{"formula": "Ir2CoNi", "sg": "C2/m, #12", "case": "under uniaxial strain of +0.75% in the [100] direction", "xc": "MACE-MPA-0 (machine-learned potential)", "energy difference ΔE with respect to the unstrained lattice [meV per atom]": 0.908, "longitudinal stress in uniaxial tension (+) or compression (−) [GPa]": 2.971}
{"formula": "FePdCu2", "sg": "P4mm, #99", "case": "under uniaxial strain of -1% in the [100] direction", "xc": "WC", "D(E) averaged from about 0.2 eV below to about 0.2 eV above EF [states/eV per atom]": 0.594, "average Fermi velocity [10⁵ m/s]": 4.324, "degree of spin polarisation around EF [%]": -44.43, "maximum local spin moment [μB]": 2.825}
{"formula": "CrB-type NbB", "xc": "SevenNet-0 (machine-learned potential)", "lowest ω_opt(Γ) (< 0 if imaginary) [cm^-1]": 131.0}
{"formula": "Cd2Si2P3As", "sg": "C2", "xc": "HISS", "calculated energy band gap [eV]": 2.2}
{"formula": "MgPb4Se5", "sg": "C2/m", "xc": "SevenNet-l3i5 (machine-learned potential)", "ΔEf [eV atom⁻¹]": -0.7}
{"formula": "Ba2ScO3F", "sg": "P4/nmm, #129", "xc": "r2SCAN meta-GGA", "calculated energy band gap [eV]": 4.0}
{"formula": "NaO3", "sg": "P21, #4", "xc": "r2SCAN meta-GGA", "cell length a [Å]": 4.348, "b lattice parameter [Å]": 4.096, "c-axis lattice parameter [Å]": 6.124, "density [g/cm3]": 2.270, "avg. NN distance rNN [Å]": 1.598, "angle β between the conventional lattice vectors a and c [degrees]": 107.8}
{"formula": "TiGe", "sg": "Pnma, #62", "xc": "DFT-LDA", "D(E) averaged from about 0.2 eV below to about 0.2 eV above EF [states/eV per atom]": 0.331}
{"formula": "YHgGa2Al", "sg": "F222, #22", "xc": "r2SCAN+D3(BJ)-ATM", "D(E) averaged from about 0.4 eV below to about 0.4 eV above EF [states/eV per atom]": 0.340}
{"formula": "Cu2HgGeS2Se2", "sg": "Fmm2, #42", "xc": "r2SCAN meta-GGA", "remark": "without LO-TO splitting", "top zone-centre optical mode [cm^-1]": 338}
{"formula": "AgInSnTe3Se", "sg": "P1, #1", "xc": "optB88-vdW", "remark": "doubtful: it includes the strain energy of another functional's geometry", "formation energy referenced to the I-4 phases of AgInSnTe4 and AgInSnSe4 [meV per atom]": 4.869}
{"formula": "Na2TlNbO4", "sg": "I-42m, #121", "case": "ε_biax = -3% in the (001) plane", "xc": "AM05", "static k value": 27}
{"formula": "Mg2RuCd", "sg": "Imm2, #44", "xc": "DFT (PBEsol)", "calculated energy band gap [eV]": 0.0}
{"formula": "MgPb2Zn2S5", "sg": "R3m", "xc": "HSE06 hybrid DFT", "ΔEf [eV atom⁻¹]": -0.7}
{"formula": "Ti4ZrN4", "sg": "I4/m, #87", "xc": "PBEsol+DMFT", "largest persistent d-electron local moment in the paramagnet [μB]": 0.087, "maximum short-time (τ = 0) d-shell moment [μB]": 1.461, "m*/m_band": 1.136}
{"formula": "LaPd5P", "sg": "P4/mmm, #123", "xc": "BEEF-vdW", "atomic volume [Å³ per atom]": 18}